Simulation summary

When a Be atom occupying a Ga lattice site in wurtzite gallium nitride [P63mc, #186] (charge 0, spin 1/2, about C3v symmetry, nucleus: Ga with 4 N at 1.95 to 1.97 Å, 5.13 Å from the atom with the most spin, mean of 3 alike) is calculated with r2SCAN on HSE06 geometries, the ⁶⁹Ga quadrupolar coupling constant CQ is 3.18 MHz and the Voronoi spin population of the atom is 0.002 electrons.